Simulation summary

tetragonal ZnAgTlGeS4 in No. 82 by r2SCAN+rVV10 => energy of formation -0.50 eV/atom
AlB2-type MgB2 in No. 191 by GGA-PBEsol => energy of formation -0.13 eV/atom; vs measured: formation enthalpy = -13.3 kcal/mol (298 K)